{"formula": "AlSc2N3", "sg": "P-3m1", "xc": "PBE", "min. optical phonon freq. at Γ (imag. as negative) [cm⁻¹]": 176.8}